crystal & symmetry & case & method & result \\
\hline
Ba7Al4Sb9 & Pmmn & (001) surface, ending in Sb over Ba, Ba2Sb4, 2 Al and 2 Al & r²SCAN+rVV10 & tensile surface stress averaged over directions 0.0 N/m \\
fischesserite (AuAg$_{3}$Se$_{2}$) & - & gold on the silver site, in the growth that favours it most & r²SCAN with HSE06 band edges & formation energy with Fermi level at valence band top (charge 0) 0.51 eV \\